{"compound": "tetragonal Nb₄CrSi₃", "space_group": "I4/mcm", "method": "r2SCAN", "electrons per atom (filled shells, Nb 4d)": 4.4, "band centre from the Fermi level (filled shells, Nb 4d) [eV]": -2.54, "electrons per atom (filled shells, Cr 3d)": 5.0, "band centre from the Fermi level (filled shells, Cr 3d) [eV]": -2.37, "electrons per atom (filled shells, Si 3p)": 2.9, "band centre from the Fermi level (filled shells, Si 3p) [eV]": -3.75}
{"compound": "tetragonal Ta₂NbAu₂", "space_group": "I4/mmm", "method": "r2SCAN", "electrons per atom (filled shells, Ta 5d)": 3.9, "band centre from the Fermi level (filled shells, Ta 5d) [eV]": -2.29, "electrons per atom (filled shells, Nb 4d)": 4.4, "band centre from the Fermi level (filled shells, Nb 4d) [eV]": -1.89, "electrons per atom (filled shells, Au 5d)": 9.5, "band centre from the Fermi level (filled shells, Au 5d) [eV]": -5.36}